Al2 O6 Sr1 Ti1 in P4/mmm
functional: MACE-MPA-0 (machine-learned potential)
elastic stiffness constant C44: 89.59 GPa
isotropic Poisson ratio (VRH): 0.261
longitudinal wave velocity of the polycrystalline aggregate: 8.311 km/s
polycrystalline transverse sound velocity: 4.723 km/s
elastic Debye temperature θD: 722.5 K

Li3 Mg1 in Fm-3m
functional: DFT (LDA)
elastic stiffness constant C44: 16.40 GPa
isotropic Poisson ratio (VRH): 0.348

Zn2SSe in P3m1
functional: Stillinger-Weber (force field)
elastic stiffness constant C44: 27.59 GPa

CuAu-ordered GaP0.5As0.5 in P-4m2
functional: GFN1-xTB (tight binding)
elastic stiffness constant C44: 39.54 GPa
isotropic Poisson ratio (VRH): 0.281
empirically estimated Vickers hardness: 4.867 GPa
longitudinal wave velocity of the polycrystalline aggregate: 4.907 km/s
polycrystalline transverse sound velocity: 2.708 km/s
elastic Debye temperature θD: 315.1 K